crystal; symmetry; system; functional; remark; result; measured
tetragonal ZrOS; -; -; DFT (r2SCAN); -; "electron-phonon coupling λ with 0.05 electrons per atom in r2SCAN 0.276; logarithmic mean energy of the phonons that couple with 0.05 electrons per atom in r2SCAN 24.3 meV; superconducting temperature by anisotropic theory with 0.05 electrons per atom in r2SCAN 0.4 K; superconducting temperature with 0.05 electrons per atom in r2SCAN 0.0 K"; -
InSn₄Bi intermetallic; #12; -; DFT (r2SCAN); -; "root-mean-square Fermi velocity 12.52 10⁵ m/s; plasma frequency along a 8.96 eV; plasma frequency along b 8.99 eV; plasma frequency along c 7.27 eV"; -
nickel zirconium oxide Ni₃₄Zr₃O₄₀; #139; -; r²SCAN+U; -; "free path beyond which half of the heat is carried at 300 K by the Boltzmann equation in r2SCAN+U 141.7 nm; share of the heat-carrying phonons' scattering that is by four-phonon collisions at 300 K by the Boltzmann equation in r2SCAN+U 5.2 %"; -
silver cadmium indium sulfide AgCdInS₃; #20; start: r²SCAN, carriers: holes; G0W0 from r²SCAN; -; "hole mass by G0W0, in the lightest direction 0.89 mₑ; hole mass by G0W0, in the heaviest direction 1.12 mₑ; assured density-of-states mass of the holes by G0W0 1.20 mₑ; complexity factor of the holes by G0W0 1.3; assured complexity factor of the holes by G0W0 1.3"; -
ScRhTe; F-43m; -; hybrid DFT (HSE06); -; formation energy -1.4 eV per atom; -
Al2SiTe; I-42d; -; DFT (r2SCAN); -; "lattice thermal conductivity along a at 300 K by the Boltzmann equation in r2SCAN 16.20 W/(m K); lattice thermal conductivity along b at 300 K by the Boltzmann equation in r2SCAN 16.20 W/(m K); lattice thermal conductivity along c at 300 K by the Boltzmann equation in r2SCAN 14.81 W/(m K); free path beyond which half of the heat is carried at 300 K by the Boltzmann equation in r2SCAN 184.9 nm; mean lattice thermal conductivity with one isotope of each element at 300 K by the Boltzmann equation in r2SCAN 16.55 W/(m K); share of the heat-carrying phonons' scattering that is by four-phonon collisions in r2SCAN at 300 K 7.7 %"; -
titanium tin nitride Ti₃SnN; #63; -; DFT (r2SCAN); -; bulk modulus 147 GPa; -
titanium indium antimonide Ti₁₀In₃Sb₃; #189; (101̄0) surface plane; DFT (r2SCAN); -; work function 4.3 eV; -
sodium gallium phosphide NaGaP; #12; carriers: holes; hybrid DFT (HSE06); -; "hole mass in HSE06, in the lightest direction 0.30 mₑ; hole mass in HSE06, in the heaviest direction 1.45 mₑ; assured density-of-states mass of the holes in HSE06 1.19 mₑ; complexity factor of the holes in HSE06 2.7; assured complexity factor of the holes in HSE06 2.7; least vertical distance from the holes' band to the next, near its edge, in HSE06 0.93 eV"; -
silver zinc indium telluride AgZnInTe₃; #9; -; r²SCAN+rVV10; -; net magnetic moment 0.0 μB per atom; -
Ba₄N₂Cl₅; #71; -; vdW-DF3-opt2; -; "largest atomic moment 0.14 μB; magnetisation 0.00 T; lead of parallel spins over the best other order -26 meV per magnetic atom"; -
thulium copper molybdenum oxide TmCuMo₂O₈; #15; -; DFT (r2SCAN); -; formation energy -2.4 eV per atom; -
VFeCo₄Ga₂ intermetallic; #166; -; r²SCAN+DMFT at 600 K with a fixed double counting, paramagnetic, with an assumed rate for phonons; -; "resistivity at 600 K by DMFT 179 μΩ cm; Seebeck coefficient at 600 K by DMFT -24.3 μV/K"; -
SbTe₂; #164; -; r²SCAN+D4; -; "highest plasma frequency of any direction 4.57 eV; resistivity times mean free path 16.0 10⁻¹⁶ Ω m²; resistivity times mean free path, along the best axis 15.1 10⁻¹⁶ Ω m²; resistivity times mean free path, along the worst axis 16.5 10⁻¹⁶ Ω m²"; -
ferroelectric LiTaO3; R3c; -; r²SCAN, on the structure from r²SCAN, of the electrons alone, at long wavelengths; -; "refractive index in r2SCAN 2.149; birefringence in r2SCAN 0.006"; refractive index = 2.18, size of the birefringence = 0.006 (single crystal, at 589 nm)
CuZn2InSe4; I-42m; temperature: 300; Boltzmann equation in PBEsol; -; "mean lattice thermal conductivity at 300 K by the Boltzmann equation in PBEsol 9.24 W/(m K); lattice thermal conductivity in its worst direction at 300 K by the Boltzmann equation in PBEsol 9.13 W/(m K); ratio of the best direction's lattice thermal conductivity to the worst's at 300 K by the Boltzmann equation in PBEsol 1.02; mean width of the phonons, as a share of their frequency, at 300 K by the Boltzmann equation in PBEsol 1.95 %; share of the lattice thermal conductivity that is tunnelling between modes at 300 K by the Boltzmann equation in PBEsol 1.65 %"; -
TiCrLaCaO₆; #7; -; r²SCAN+U; -; energy given off in reacting with ice 0.09 eV per molecule; -
HfNi₁₂Zn₃ intermetallic; #123; -; DFT (r2SCAN); -; formation energy -0.2 eV per atom; -
indium aluminum phosphide In₃AlP₄; #215; -; r²SCAN+rVV10; -; theoretical Kane energy of the transition across the least direct gap 13.02 eV; -
hafnium vanadium oxide HfVO₄; #12; -; DFT (r2SCAN); without scattering by spins; "lattice thermal conductivity along a at 300 K by the Boltzmann equation in r2SCAN 6.52 W/(m K); lattice thermal conductivity along b at 300 K by the Boltzmann equation in r2SCAN 8.50 W/(m K); lattice thermal conductivity along c at 300 K by the Boltzmann equation in r2SCAN 5.12 W/(m K); mean lattice thermal conductivity with one isotope of each element at 300 K by the Boltzmann equation in r2SCAN 6.65 W/(m K); lattice thermal conductivity in its best direction at 300 K by the Boltzmann equation in r2SCAN 8.50 W/(m K)"; -
lanthanum copper oxide La₄Cu₂O; #12; -; r²SCAN+rVV10; -; "shear modulus 21 GPa; Young's modulus 55 GPa"; -
niobium sulfide NbS; #187; -; DFT-PBEsol; -; net magnetic moment 0.0 μB per atom; -
Nb₂Fe₃Ir intermetallic; #194; -; DFT (r2SCAN); -; "largest atomic moment 2.71 μB; magnetisation 0.00 T; size of the spin polarisation at Fermi level 0.00 %; lead of parallel spins over the best other order -64 meV per magnetic atom"; -
Sb₂Se₃; #14; -; r²SCAN+rVV10; -; "shear modulus 14 GPa; Young's modulus 34 GPa"; -